[r2SCAN + SOC] MgGeSe2 (No. 164), conduction electrons: absolute Seebeck coefficient S(T = 300 K) at doping level N = 1e+18 cm⁻³ = -300 μV/K, absolute Seebeck coefficient S(T = 300 K) at doping level N = 1e+19 cm⁻³ = -143 μV/K, absolute Seebeck coefficient S(T = 300 K) at doping level N = 1e+20 cm⁻³ = -112 μV/K, absolute Seebeck coefficient S(T = 300 K) at doping level N = 1e+21 cm⁻³ = -48 μV/K
[HSE06 + SOC] NH4LiPO3F (No. 14), conduction electrons: absolute Seebeck coefficient S(T = 300 K) at doping level N = 1e+18 cm⁻³ = -412 μV/K, absolute Seebeck coefficient S(T = 300 K) at doping level N = 1e+19 cm⁻³ = -220 μV/K, absolute Seebeck coefficient S(T = 300 K) at doping level N = 1e+20 cm⁻³ = -73 μV/K
[HSE06 + SOC] Sr3CaO4 (No. 65), conduction electrons: absolute Seebeck coefficient S(T = 300 K) at doping level N = 1e+18 cm⁻³ = -494 μV/K, absolute Seebeck coefficient S(T = 300 K) at doping level N = 1e+19 cm⁻³ = -302 μV/K, absolute Seebeck coefficient S(T = 300 K) at doping level N = 1e+20 cm⁻³ = -138 μV/K, absolute Seebeck coefficient S(T = 300 K) at doping level N = 1e+21 cm⁻³ = -37 μV/K
[r2SCAN + SOC] RbBe2F5 (No. 5), hole carriers (remark: The holes are so heavy that they may hop rather than move in bands, which the calculation assumes): absolute Seebeck coefficient S(T = 300 K) at doping level N = 1e+18 cm⁻³ = 807 μV/K, absolute Seebeck coefficient S(T = 300 K) at doping level N = 1e+19 cm⁻³ = 609 μV/K, absolute Seebeck coefficient S(T = 300 K) at doping level N = 1e+20 cm⁻³ = 411 μV/K, absolute Seebeck coefficient S(T = 300 K) at doping level N = 1e+21 cm⁻³ = 221 μV/K